DFT results

Task: estimate the r2SCAN on HSE06 geometries result for Be at the Al position paired with S at the N position in 2H-AlN (charge +1, spin 1/2, about Cs symmetry, nucleus: N with 4 Al at 1.89 to 1.90 Å, 2.89 Å from the atom with the most spin, mean of 2 alike).
Answer: ¹⁴N NQCC 0.27 MHz and site spin magnetisation (Voronoi-cell integration) 0.051 electrons

Q: What does HSE give for Mg on B's site next to interstitial H in h-BN (P63/mmc) (at the measured lattice, charge -1, spin 1/2, about Cs symmetry, nucleus: N with 3 B at 1.45 to 1.51 Å and 1 Mg at 2.25 Å, 1.51 Å from the atom with the most spin) (remark: this charge is never the stable one; the sign means little, as η is near 1)?
A: The ¹⁴N NQCC is -0.55 MHz and the η_Q is 0.92.